| compound | case | functional | remark | result |
|---|---|---|---|---|
| methyl-terminated amorphous SiO2 with residual OH (2.8 Si-CH3 and 1.4 OH per nm²), a model of SiOCH | reaction OH* + ethanedithiol → C2H5S2* + H2O (ethanedithiol = 1,2-ethanedithiol), simulation cell cross-section 1.45 nm² | r²SCAN+rVV10 | one patch of a glass that a learned potential made; the slab may have a lower form | Bader charge of the reacting Si atom at the transition state 3.28 e; Bader charge of the reacting O atom at the transition state -1.35 e; Bader charge of the reacting S atom at the transition state -0.57 e; Bader charge of the reacting H atom at the transition state 0.54 e |
| a-Si3N4 with 4.3 NH2/nm² and 4.3 NH/nm² | reaction [C2H2N3]* + MoO2Cl2 → Cl* + [C2H2N3]MoO2Cl at a full inhibitor layer of 1,2,4-triazole (bound by triazole + NH2* → C2H2N3* + NH3; 3.4 per nm²), simulation cell cross-section 1.16 nm² | r²SCAN+rVV10 | an unconfirmed saddle; one patch of a glass that a learned potential made; the slab has a lower form | Bader charge of the reacting Si atom at the transition state 3.11 e; Bader charge of the reacting N atom at the transition state -0.78 e; Bader charge of the reacting Mo atom at the transition state 2.51 e; Bader charge of the reacting Cl atom at the transition state -0.70 e |
| 4H-SiC(000-1) that is otherwise covered with H | reaction SiH2Cl2(g) → SiH2Cl* + Cl* (dissociative adsorption) at two neighbouring top atoms (bare C and bare C), periodic surface cell, 0.98 nm² | r²SCAN+rVV10 | its electronic state is in doubt | Bader charge of the reacting Si atom at the transition state 2.80 e; Bader charge of the reacting Cl atom at the transition state -0.72 e |